First-principles data

Calculations on the (101) Ir₂FeTi₃ surface (P4/mmm) (thickness t = 5.6 Å) with HSE06 hybrid DFT yield a workfunction of 3.7 eV.
With HSE06 hybrid DFT, we obtain for the (001) TiNiSi-type CoMnGe surface (thickness t = 7.0 Å) (remark: doubtful) a workfunction of 4.6 eV.